Computed values

Compound, Symmetry, Case, Theory, Remark, Result
an As vacancy near the interface of pseudomorphic Al0.25Ga0.75As on GaAs(001), -, "3.5 Å into the GaAs from interface 1, at a site bonded to 4 Ga", r²SCAN, one site in one model; the same calculation in HSE06 missed its lab check, "Hubbard U of the defect level, U_eff, with q = +2 as the middle charge state -0.24 eV; Hubbard U of the defect level, U_eff, with q = +1 as the middle charge state 0.89 eV; Hubbard U of the defect level, U_eff, with q = 0 as the middle charge state -0.07 eV"
"SiHI2 adsorbed on CsCl-type RuSi(110), Ru/Si termination, Si precoverage 10.3 nm⁻²", -, 0.97 nm² cell, optB88-vdW//rev-vdW-DF2, the same calculation in rev-vdW-DF2 missed its lab check on clean surfaces, formation energy w.r.t. HI(g) + SiH4(g) + H2(g) -2.58 eV; ΔΔE_ads vs. clean surface (positive = weaker binding) 0.86 eV
"gas-phase dissociative ionization of the W(CO)4–tetrahydrofuran complex to W(CO)4⁺, free neutral THF and 2 electrons", -, thf: tetrahydrofuran, ωB97M-V//ωB97X-D3(BJ), not checked against measurements; far from the other functionals, thermochemical onset at 0 K 9.39 eV
tetragonal rutile tin dioxide, -, "interstitial Ag diffusion, path: the lowest for long-range travel along one line, charge +1", GGA-PBEsol, not checked against measurements, "E_m 0.09 eV; activation volume for migration (positive when the barrier increases with pressure) 1.6 Å³; rate of change of the diffusion barrier with equibiaxial tensile strain in the (001) plane -29 meV/%; lowest (signed) strain coefficient of the migration energy among orientations, under uniaxial tension along [100] -11 meV/%; maximum strain derivative of the migration barrier over orientations, uniaxial stress along [100] (tensile strain positive) -1 meV/%"
transition state of the gas-phase abstraction Cu(Me-amd) + Cl → Cu(CH3NC(CH2)NCH3) + HCl, -, "doublet path; Me-amd: N,N'-dimethylacetamidinate", ωB97X-D3(BJ), -, absolute value of the imaginary frequency 1073 1/cm; additional inter-reactant C–Cl bond distance 2.83 Å; Mayer bond order of the additional C–Cl bond between the two reactants 0.13; sum of Hirshfeld charges on the atoms of the first reactant 0.19 e; net spin population on the first reactant fragment 0.60
a-In–Ga–Zn–O with cation ratio In:Ga:Zn = 1:3:2, -, "O atom (bonded to 3 Ga; 2.70 Å from the defect) at interstitial H (charge -1; as H on metal; nearest metals Ga at 1.8 Å, In at 2.1 Å, Ga at 2.5 Å, Zn at 2.6 Å and Ga at 2.6 Å)", HSE06 on r²SCAN geometries, such values missed their lab check; a learned potential made the glass; usually not the lowest form at this charge, ¹⁷O quadrupolar coupling constant C_Q 6.21 MHz
PbF2 bulk, Fm-3m, etch reaction PbF2(s) + HCl(g) → PbFCl(g) + HF(g), rev-vdW-DF2//r²SCAN+rVV10, only r2SCAN+rVV10 has a lab check's verdict, energy change of the overall reaction per etched atom 1.92 eV
amorphous Ga-Zn mixed oxide with a molar Ga-to-Zn ratio of 2:1, -, "Ga atom (bonded to 4 O; 2.86 Å from the defect) at interstitial H (charge -1; as a hydroxyl; nearest metals Ga at 2.3 Å, Zn at 2.5 Å, Ga at 2.7 Å, Zn at 2.8 Å and Ga at 2.9 Å)", HSE06 on r²SCAN geometries, such values missed their lab check; a learned potential made the glass; metals trap two of the electrons, C_Q(⁷¹Ga) 14.8 MHz